Calculated properties

crystal & system & theory & zinc–oxygen separation along the bond to the leaving group [Å] & magnitude of the imaginary wavenumber [cm^-1] \\
\hline
the fourth transition state in the aqueous cleavage of the Zn-O bond of Zn(OH)(H2O)2-OZn(OH)(H2O)2 (a cluster model of an oxide of In, Ga, Zn or Sn, such as IGZO or ITO) by two HF & 3 further explicit waters, etchant at 1 mol/L, its parts already together, a path on which the metal first binds the new group; at this point: Zn-O breaks & B3LYP-D4/C-PCM & 2.687 & 106 \\